First-principles data

HfO2:Eu (18.8 cat%) in the monoclinic P21/c phase with compensating V_O on 4.69% of sites, relaxed lattice parameters and positions (zero stress), one Hf26Eu6O61 SQS, no configurational averaging by DFT (LDA) -> mean static permittivity (at fixed strain) 17.1, lowest principal static permittivity (at fixed strain) 15.2, middle principal static permittivity (at fixed strain) 17.7, highest principal static permittivity (at fixed strain) 18.6
cubic HfC (Fm-3m, no. 225), (001)[110] shear loading, all other σ_ij = 0 by DFT-r2SCAN -> distance between the Hf-C neighbours that the load stretches most (at 17.5% shear strain) 2.378 Å, distance between the Hf-C neighbours that the load stretches most (at 21% shear strain) 2.407 Å, distance between the Hf-C neighbours that the load stretches most (at 24.5% shear strain) 2.445 Å, distance between the Hf-C neighbours that the load stretches most (at 28% shear strain) 2.490 Å, distance between the Hf-C neighbours that the load stretches most (at 31.5% shear strain) 2.539 Å
monoclinic ordered In0.125Al0.875N (Cm, no. 8), K interstitial (K_{i}), alloy with ordered site occupancies by DD-RSH-CAM (remark: this charge state isn't settled) -> distance from the K atom to its nearest neighbour, N (charge +1) 2.19 Å, distance from the K atom to its nearest neighbour, N (charge -1) 2.26 Å
amorphous Ga-Zn-O with Ga:Zn = 1:1, Zn atom (bonded to 4 O; 3.64 Å from the defect) at an O vacancy holding two H (charge +2; as one H on metal and a hydroxyl; the missing O was bonded to 2 Ga and 1 Zn; nearest metals Ga at 1.7 Å, Ga at 1.9 Å, Zn at 2.3 Å, Zn at 2.7 Å and Ga at 3.4 Å) by HSE06 on r²SCAN geometries (remark: such values missed their lab check; a learned potential made the glass; the sign means little, as η is near 1) -> quadrupole coupling C_Q of ⁶⁷Zn 24.4 MHz
PtCl2(CO)2 + In(CH3)3 → Pt(CH3)Cl(CO)2 + In(CH3)2Cl ligand-exchange transition state in the gas phase, reaction path with 2S+1 = 1 by ωB97X-D3(BJ) -> magnitude of the imaginary frequency 162 cm-1, total Hirshfeld charge on the first reactant's atoms 0.12 e
bare Nb(110) substrate, ordered monolayer of the phosphonic acid C6H7O3P (R-PO(OH)2 → RPO3H* + ½ H2, R = phenyl) by optB88-vdW on rev-vdW-DF2 geometries (remark: this kind of calculation missed its lab check; at one density or more, a packing that reacted further is lower, so the layer may not last; at one density or more, a ring has leant over, and binds through its carbons; at one density or more, a proton has passed between the heads, so the equation gives their average form) -> packing density with the lowest energy per molecule (out of 3.72, 4.34 and 5.21) 3.72 molecules/nm²
one H atom on free-standing monolayer h-BN, four-atom hole around one B (that B and its three neighbours removed) by HSE06-D3(BJ) on r²SCAN+rVV10 geometries (remark: r2SCAN+rVV10 missed the one such barrier measured; bonds of the sheet break open; partly strain, at r2SCAN+rVV10's lattice constant) -> energy relative to the free atom (at the transition state for passing through) -1.40 eV, energy relative to ½ H2 (at the transition state for passing through) 0.86 eV, energy relative to an adatom on the pristine sheet (at the transition state for passing through) -1.38 eV
F adatom on single-layer 1T-HfS2 by r²SCAN+rVV10 (remark: may depend on the cell and k-mesh) -> distance to the nearest Hf atom (at the easiest hop's saddle) 2.02 Å, height above the clean surface's outermost atom (at the easiest hop's saddle) 0.61 Å, Bader charge (at the easiest hop's saddle) -0.72 e, magnitude of its Hirshfeld spin moment (at the easiest hop's saddle) 0.03 μB
amorphous mixed oxide of indium, gallium and zinc in the atomic proportions 3:1:1, Zn atom (bonded to 4 O; to 3 O without the defect; 3.83 Å from the defect) at an O vacancy (charge +2; the missing O was bonded to 2 In and 2 Zn; nearest metals Zn at 2.1 Å, In at 2.2 Å, In at 2.4 Å, Zn at 3.1 Å and In at 3.8 Å) by DFT-r2SCAN (remark: not checked against measurements; a learned potential made the glass; without the cell's charged background, about 0.2 eV higher per unit of positive charge; with the core hole its sign may differ) -> initial-state Zn 1s binding-energy shift (relative to its element's mean in the defect-free film) 0.14 eV, initial-state Zn 1s binding-energy shift (relative to the same atom without the defect) -0.68 eV
cubic W(533) surface (Im-3m, no. 229), unreconstructed (211) vicinal by RPBE on rescaled PBEsol geometries (remark: not checked against measurements) -> surface energy 3.4 J/m2; vs lab value: W (Im-3m): mean surface energy = 2.8 J/m² (solid-vapor surface)
dissociation of hexafluoroacetylacetonate from Pd(NH2)(hfac) in the gas phase, hfac: hexafluoroacetylacetonato by r²SCAN-D4//ωB97X-D3(BJ) (remark: not checked against measurements) -> bond dissociation energy at 0 K 3.48 eV
gas-phase ion-pair formation e⁻ + Co(CO)2(NO)(thf) → Co(CO)2(thf)⁺ + NO⁻ + e⁻, thf: tetrahydrofuran by PBE0-D3(BJ)//ωB97X-D3(BJ) (remark: not checked against measurements) -> thermochemical threshold energy at 0 K 7.39 eV
ligand-loss step Al(CH3CH(CH2)CH3)3Cl(ad) → Al(CH3CH(CH2)CH3)2Cl(ad) + CH3CH(CH2)CH3(ad) on the Al-terminated Ni2Al3(10-11) slab by harmonic transition-state theory on rev-vdW-DF2 (remark: this method missed its lab check on barriers; an earlier saddle may be higher) -> log10 of the forward rate constant in s⁻¹ (200 °C) 8.3, log10 of the forward rate constant in s⁻¹ (300 °C) 9.2, log10 of the forward rate constant in s⁻¹ (400 °C) 9.8, log10 of the backward rate constant in s⁻¹ (300 °C, per site at unit coverages) 0.5
CH3 adsorbed on CO-precovered Mo(110) with 12.5 CO per nm², slab cell with a surface area of 1.12 nm² by rev-vdW-DF2 -> net Bader charge on the adsorbate -0.36 e, work function change on adsorption 0.20 eV, highest harmonic wavenumber of the adsorbate 3015 cm-1
amorphous Ga-Zn oxide (Ga:Zn = 2:1), Zn atom (bonded to 4 O; 3.09 Å from the defect) at interstitial H (charge -1; as H on metal; nearest metals Zn at 1.6 Å, Ga at 1.8 Å, Ga at 2.9 Å, Zn at 3.1 Å and Zn at 3.2 Å) by DFT-r2SCAN (remark: such values missed their lab check; a learned potential made the glass; usually not the lowest form at this charge; the sign means little, as η is near 1) -> quadrupole coupling C_Q of ⁶⁷Zn -18.9 MHz, field-gradient asymmetry η 1
interstitial O in amorphous In-Ga-Zn oxide (In:Ga:Zn = 3:1:2), at a site where it rests at charge 0 as a peroxide ion, with O bonded to Zn at 1.93 Å, In at 2.44 Å, and O bonded to In at 2.27 Å, In at 2.31 Å, In at 2.32 Å by DFT-HSE06 (remark: a learned potential made the glass; not checked against measurements, and a related check on crystals missed; one site in one model; includes a lasting rearrangement of the glass) -> transition level above valence band (0/-2) 1.22 eV
Si(100)-(2×1), with one H on each dimer atom, surface Si atom (bonded to 3 Si, and to Sb of the adsorbate; level with the adsorbate-free surface's top heavy atom) beside the adsorbed product of the step Si-H* + Sb(OEt)3 → Si-Sb(OEt)2* + EtOH, coverage 0.85 per nm² by r²SCAN ΔSCF on r²SCAN+rVV10 geometries (remark: its lab check passed, but had no case like this; the product may have lower forms) -> initial-state part of the Si 2p3/2 shift (relative to the substrate's own line) 0.00 eV
the reaction Ni(dmap)2* → Ni(dmap)* + dmap* on Ni/Si-terminated NiSi(111) precovered with 5.2 Cl per nm², 1.54 nm² cell, dmap: 1-dimethylamino-2-propoxide by rev-vdW-DF2 (remark: the layer rearranges into a higher form than its reference, and a lower one may exist; the search may have missed a lower arrangement of the layer; a lower path may have been missed) -> Ni-O distance in the transition state (breaking bond) 2.48 Å, magnitude of the transition state's imaginary frequency (rigid slab) 24 cm-1, net Bader charge on the adsorbate in the transition state -1.42 e, zero-point correction to the forward barrier -0.02 eV
gas-phase dissociative electron attachment e⁻ + LaCl2(NEtMe) → LaCl(NEtMe) + Cl⁻ by CCSD(T)//ωB97X-D3(BJ) (remark: not checked against measurements) -> thermochemical threshold energy at 0 K 1.85 eV
AlH(CH3)2Cl* + Cu* → AlH(CH3)Cl* + Cu(CH3)* on η2-CuAl(001) (axes b < c < a) with mixed Al/Cu termination by optB88-vdW//rev-vdW-DF2 (remark: this method puts whole depositions too far uphill) -> reaction energy (each species adsorbed separately) -0.34 eV
NbN(100), starting from the clean surface, with 5.2 N per nm² each exchanged for 3 Cl, 0.78 nm² slab cell by RPBE//r²SCAN+rVV10 (remark: a rebuilt layer, which a real surface needn't reach; the slab may be too thin) -> work function 5.27 eV, change in work function from the unmodified surface 2.27 eV
amorphous In-Ga-O with In:Ga = 1:2, O atom (neighbours Ga at 1.83 Å (which has 4 O), In at 2.08 Å (5 O), In at 2.20 Å (6 O)), defect-free quenched configuration #3 by LAK ΔSCF on r²SCAN geometries (remark: not checked against measurements; a learned potential made the glass) -> core-level O 1s binding-energy shift (relative to its element's mean in the defect-free film) -0.53 eV
Ar at the Σ13 (320)[001] symmetric tilt grain boundary in fcc Cu, one solute atom per 0.69 nm² by RPBE (remark: only its sign in r2SCAN was checked against measurements) -> Rice-Wang change in the work of separation per solute atom (negative if embrittling) (solute left where the cleavage finds it) -4.06 eV
breakup of surface-bound RhH(CO)4 into adsorbed RhH(CO)3 and CO fragments on the (111) face of rhodium already carrying 6.0 NH per square nanometer, slab cell with a surface area of 1.01 nm² by r²SCAN+rVV10//rev-vdW-DF2 (remark: the same calculation in rev-vdW-DF2 missed its lab check on clean surfaces' barriers; no saddle, as the path falls straight to the products; the slab's lower magnetic state isn't used) -> energy of the proposed path's top relative to the gas-phase reactant -3.43 eV